First-principles data

crystal; symmetry; system; method; refractive index at 589 nm, if that lies below the direct gap with spin-orbit coupling; birefringence at 589 nm, if that lies below the direct gap with spin-orbit coupling
Pb₂OF₂; P4₂/nmc, No. 137; gap: HSE06, wavelength: 589, thickness: 500; r2SCAN with spin-orbit coupling, by independent particles and with the shift to HSE06's gap, at 589 nm; 2.10; 0.037